Al₃O₆Y (space group C2/m), temperature: 600 by Boltzmann equation in PET-MAD (on a structure that the potential relaxed and DFT didn't) -> phonon MFP at 50% of cumulative κ_L at 600 K from the Boltzmann transport equation with an MLIP 4.9 nm